DFT results

Task: estimate the PBEsol result for cubic Ga₄P₃N (P4̄3m, no. 215).
Answer: mixing energy relative to GaP and GaN in the F4̄3m structure 153.2 meV atom⁻¹